Simulation summary

Task: estimate the HSE06 result for Ti2IrAg [P4/mmm] (on the lattice of Sc2IrAg).
Answer: calculated VBM–CBM gap 0.00 eV

Task: estimate the r2SCAN+rVV10 result for CdPbTe2 [R3m, no. 160].
Answer: formation enthalpy -0.35 eV atom⁻¹